First-principles data

ZrTiN (Cmmm) | TM | cell volume per atom 14.1 Å^3/atom
ordered In$_{0.25}$Al$_{0.75}$P$_{0.5}$Sb$_{0.25}$As$_{0.25}$ (Amm2), at 1.5 GPa | r²SCAN | lattice constant a 4.054 Å | b lattice parameter 8.194 Å | c-axis lattice parameter 11.52 Å | crystallographic density D$_x$ 3.945 g cm⁻³ | mean nearest-neighbor separation 2.453 Å | shortest In nearest-neighbour distance 2.519 Å
K$_2$ZrClI$_3$Br$_2$ (Cm) | GGA-PBEsol | Γ-point frequency of the computational cell's topmost phonon branch 293.1 cm^-1
ZrGa2Si (P4/mmm) | DFT-LDA | enthalpy of formation -0.41 eV per atom
ordered Hg$_{0.25}$Mg$_{0.75}$S$_{0.5}$Te$_{0.5}$ (P3m1) | GGA-PBEsol | cell volume per atom 28.0 Å^3/atom
ordered HfSi$_{1.5}$Ge$_{0.5}$C$_2$ (R3m), at 6 GPa | PET-OMat-S (machine-learned potential) (remark: without LO-TO splitting) | highest phonon wavenumber at q = 0 (without LO–TO splitting) 817 cm^-1
ordered Ga$_{0.5}$Al$_{0.5}$As$_{0.75}$Sb$_{0.25}$ (Cmm2) | GFN1-xTB (tight binding) (remark: without LO-TO splitting) | highest phonon wavenumber at q = 0 (without LO–TO splitting) 335 cm^-1
AgHg$_2$InSe$_4$ (Cm) | HSE | calculated bandgap energy 0.24 eV